| Crystal | Case | Theory | Remark | Result |
|---|---|---|---|---|
| a-InGaZnO (In:Ga:Zn = 4:2:3) | O atom (neighbours Ga at 1.87 Å (which has 4 O), In at 2.13 Å (4 O), In at 2.28 Å (6 O), In at 2.40 Å (6 O); H at 2.15 Å; 2.15 Å from the defect) at an O vacancy holding one H (charge -1; as H on metal; the missing O was bonded to 2 In and 2 Ga; nearest metals In at 1.5 Å, Zn at 1.7 Å, In at 2.3 Å, Ga at 2.8 Å and Ga at 3.7 Å) | r2SCAN ΔSCF | not checked against measurements; a learned potential made the glass; metals trap two of the electrons, and in HSE06 such forms are almost never as stable as charge +1; without the cell's charged background, about 0.2 eV higher per unit of positive charge | O 1s core-level binding energy shift relative to the O average in the defect-free film -0.20 eV |
| a-InGaZnO (In:Ga:Zn = 1:1:2) | O atom (of a hydroxyl; neighbours Ga at 1.89 Å (which has 4 O), Zn at 2.16 Å (3 O), In at 2.50 Å (6 O); H at 0.966 Å; 0.97 Å from the defect) at interstitial H (charge -1; as a hydroxyl; nearest metals Ga at 2.5 Å, Zn at 2.8 Å, In at 2.9 Å, Ga at 3.0 Å and Zn at 3.3 Å) | LAK ΔSCF on r2SCAN geometries | a learned potential made the glass; metals trap two of the electrons, and in HSE06 such forms are almost never as stable as charge +1; includes a lasting rearrangement of the glass; without the cell's charged background, about 0.2 eV higher per unit of positive charge | O 1s core-level binding energy shift relative to the O average in the defect-free film 1.73 eV |
| amorphous InGaZnO4 | O atom (of a hydroxyl; neighbours Zn at 1.97 Å (which has 4 O), Zn at 2.05 Å (5 O); H at 0.965 Å; 0.96 Å from the defect) at interstitial H (charge -1; as a hydroxyl; nearest metals Zn at 2.3 Å, Zn at 2.5 Å, Ga at 2.6 Å, Zn at 2.6 Å and Ga at 2.7 Å) | HSE06 ΔSCF on r2SCAN geometries | a learned potential made the glass; metals trap two of the electrons, and in HSE06 such forms are almost never as stable as charge +1; without the cell's charged background, about 0.2 eV higher per unit of positive charge | O 1s core-level binding energy shift relative to the O average in the defect-free film 0.31 eV |
| amorphous In-Ga-Zn oxide (In:Ga:Zn = 1:2:1) | O atom (neighbours Ga at 1.85 Å (which has 4 O), Ga at 1.87 Å (4 O), In at 2.14 Å (5 O)), defect-free, quenched sample 1 | r2SCAN ΔSCF | not checked against measurements; a learned potential made the glass | O 1s core-level binding energy shift relative to the O average in the defect-free film 0.65 eV |
| a-InZnO (In:Zn = 5:1) | O atom (neighbours In at 2.02 Å (which has 5 O), In at 2.09 Å (5 O), In at 2.10 Å (3 O); 2.88 Å from the defect) at an O vacancy (charge 0; the missing O was bonded to 1 In and 2 Zn; nearest metals In at 1.7 Å, Zn at 1.7 Å, Zn at 2.6 Å, In at 3.5 Å and In at 3.6 Å) | r2SCAN ΔSCF | not checked against measurements; a learned potential made the glass | O 1s core-level binding energy shift relative to the O average in the defect-free film 0.07 eV |
| amorphous Al2O3 with 7.2 F per nm² | O atom (bonded to C) of intact adsorbed CO, coverage 0.90 per nm² | HSE06 ΔSCF on r2SCAN+rVV10 geometries | not checked against measurements; one small patch, and a learned potential made the glass; the surface is metastable, as it has a lower form; less sure, as electrons probably drifted into a level that the hole pulls down | O 1s core-level shift (CLS) from the line of O bound to C in gas-phase CO 0.46 eV |
| bare W(110) | O atom (bonded to C, and to W of the surface; accepting an H bond from O) of intact adsorbed acetylacetone (enol), coverage 0.88 per nm² | r2SCAN ΔSCF on r2SCAN+rVV10 geometries | not checked against measurements | core-level O 1s binding-energy shift (relative to O bonded to C in gaseous Hacac, after adding the adsorbate-free surface's work function) -1.09 eV; initial-state part of the O 1s shift (relative to O bonded to C in gaseous Hacac, after adding the adsorbate-free surface's work function) 1.86 eV; final-state (screening) part of the O 1s shift (relative to O bonded to C in gaseous Hacac, after adding the adsorbate-free surface's work function) -2.95 eV |
| bare Ir(111) | O atom (bonded to 3 Ir of the surface; accepting an H bond from O) of reacted H2O2 (split into H2O (on Ir) and O (on Ir)), coverage 0.98 per nm² | PBEsol ΔSCF on r2SCAN+rVV10 geometries | not checked against measurements; other products may be lower | vacuum-referenced O 1s binding-energy shift ΔEb (adsorbate-free work function φ added) from O attached to H and O in gaseous H2O2 -4.64 eV |